monoclinic AlAu (P2_1/m, #11), N at a vacancy of Au near Au on Al's site, replacing one 2e Al atom whose nearest neighbor is Au at 2.59 Å, cell with β = 92° by RPBE (remark: not checked against measurements; may depend on the cell's size; probably only metastable against splitting into two defects) => formation energy relative to that of interstitial N next to a vacancy of Al, vacancy on the 2e Al site whose nearest neighbor is Au at 2.59 Å, in a hole beside the vacant site -0.18 eV